When TiPd₂Cu₂ (C2/m, monoclinic) is calculated with r2SCAN, the absolute value of eQV_zz/h at the palladium nucleus is 110 MHz, the highest pure quadrupole resonance frequency of palladium is 31.9 MHz, the EFG tensor eigenvalue Vzz for Cu is 1.56 ×10²¹ V/m², the EFG asymmetry parameter η at the Cu site is 0.75, the absolute value of eQV_zz/h at the copper nucleus is 8.31 MHz and the highest pure quadrupole resonance frequency of copper is 4.53 MHz.
We ran r2SCAN on Ca2Ag6P5 (I4/mmm) and found that its ρ × λ (worst axis) is 44.4 ×10⁻¹⁶ Ω m².